Calculated properties

- Li2Cu3 (space group I4/mmm): r2SCAN spectral width of the hyperbolic region 0.00 eV, C* value in CIELAB colour space 17, L* colour parameter 88, a* 5, colour coordinate b* 16, lowest principal plasma energy 5.43 eV
- Sc3Ni4Ge4 (space group Immm): r2SCAN phonon-limited resistivity at 300 K along the most conductive direction (r2SCAN, with any spin-orbit correction) 28.83 μΩ·cm
- Li4Sr2MgSi2N6 (space group C2/m): r2SCAN net spin moment 0.00 μB/atom
- CeCdTl (space group P6_3/mmc): r2SCAN B_0 53 GPa
- chalcopyrite ZnSiAs2 (space group I-42d), temperature: 300, mass of: Si, mass: 65.4: Boltzmann equation in the hybrid HSE06, with Si's mass set to 65.4 average κ_L at 300 K (HSE06 BTE, one element's mass modified) 20.80 W/m·K, maximum directional κ_lat at T = 300 K from the phonon BTE with HSE06 force constants and an artificial mass for one element 21.66 W/m·K, phonon thermal conductivity κ_ph in the lowest-κ direction at 300 K, from the Boltzmann equation with the HSE06 hybrid functional and a modified mass for one element 20.36 W/m·K, lattice thermal conductivity anisotropy ratio κ_max/κ_min at 300 K (BTE, HSE06, one element's mass changed) 1.06, average κ_L without isotope scattering at 300 K (HSE06 BTE, one element's mass modified) 21.27 W/m·K, mean frequency-normalised phonon broadening at 300 K from HSE06 Boltzmann transport with one element's atomic mass artificially changed 0.57 %
- Pr3Rh7Pd2(0001) slab (space group R-3m): r2SCAN surface energy 1.66 J/m^2
- MnCo5 (space group P-62m): r2SCAN net spin moment 2.09 μB/atom
- SrY2O4 (space group Cmcm): Boltzmann equation in r²SCAN wave-like tunneling fraction of the lattice thermal conductivity at 300 K from the Boltzmann transport equation with r2SCAN 4.36 %, max-to-min anisotropy ratio of the phonon thermal conductivity at 300 K from r²SCAN BTE calculations 1.85, minimum over directions of the lattice thermal conductivity κ_l at 300 K from r2SCAN Boltzmann transport 6.11 W/m·K, ⟨Γ/ω⟩ (phonon BTE, r2SCAN, 300 K) 1.79 %, average κ_L (r2SCAN, 300 K) 8.28 W/m·K; vs experiment: SrY2O4 (Pnma): thermal conductivity = 7.6 W/(m K) (polycrystal, 300 K, 98.8% dense, laser flash)
- Cd2ZnTe3 (space group Cc), temperature: 900, bands: hse06, doping: 19: r²SCAN's bands fitted to HSE06's (with spin-orbit coupling) signed HSE06+SOC energy gap of the underlying bands (negative = overlap) 1.46 eV
- ScNbB3 (space group Cmcm): anisotropic Eliashberg theory in r²SCAN anisotropic Eliashberg T_c (r2SCAN, with any spin-orbit correction) 0.2 K
- La2Pd15Ag2 (space group R-3m): r2SCAN mean atomic volume 17.4 A^3/atom
- Li2BeSiS4 (space group I-4): r2SCAN G 29 GPa, Young's modulus 73 GPa
- Ni3Cd2In (space group P6/mmm): r2SCAN density 8.46 g/cm³, signed distance to the hull of all other phases (positive above) 47 meV per atom, cohesive energy E_c 3.12 eV/atom, density of states at the Fermi level 0.55 per eV per atom
- Ba2ZnO3 (space group C2/c): HSE06 theoretical E_g (direct) 4.50 eV
- Mg2Pt4Al3 (space group Cmce), non-spin-polarized: r2SCAN formation enthalpy -0.95 eV/atom
- Sb2O(SO4)2 (space group P4_12_12): a photodiode's simulation (drift-diffusion, with HSE06's gap and AMSET on r²SCAN's bands) bandwidth × quantum efficiency 0.00 GHz, QE (λ = 248 nm) 0.00 %
- Ag2NiF6 (space group P2_1/c): r2SCAN formation enthalpy -1.61 eV/atom
- MoTeSe (space group P-3m1), temperature: 300: Boltzmann equation in the hybrid HSE06+D3 average lattice thermal conductivity at 300 K from the Boltzmann transport equation (HSE06) 23.78 W/m·K, lattice thermal conductivity along the least conductive direction at 300 K (BTE, HSE06) 3.98 W/m·K, κ_L,max/κ_L,min at 300 K (HSE06, BTE) 8.46, average phonon broadening relative to mode frequency at 300 K from the BTE with the HSE06 hybrid functional 0.28 %, κ_C/(κ_P + κ_C) at 300 K (phonon BTE, HSE06) 0.14 %
- Ca2LaCu6 (space group Imma): r2SCAN formation enthalpy -0.11 eV/atom
- LaIr2As2 (space group P4/nmm): r2SCAN mean atomic volume 18.7 A^3/atom
- Sc3AuO (space group Imma), temperature: 300: Boltzmann equation in r²SCAN+rVV10 (remark: without scattering by electrons; metallic, and in good metals electrons carry most of the heat; the lattice part leaves out scattering by electrons, so may be too high) isotropically averaged lattice contribution to the thermal conductivity at 300 K (vdW-corrected r2SCAN) 5.7 W/m·K, minimum over directions of the lattice thermal conductivity κ_l at 300 K from r2SCAN Boltzmann transport 5.18 W/m·K, max-to-min anisotropy ratio of the phonon thermal conductivity at 300 K from r²SCAN BTE calculations 1.17
- CdAlSbSe (space group R3m): HSE06 theoretical band gap 1.24 eV
- Sc6Co5 (space group Immm): r2SCAN maximum local moment m_max 1.21 μB, saturation magnetization 0.00 T, Fermi-level spin polarization magnitude 0.00 %, min(E_non-FM) − E_FM -45 meV per magnetic atom
- MoSn2 (space group P6_222): r2SCAN net spin moment 0.00 μB/atom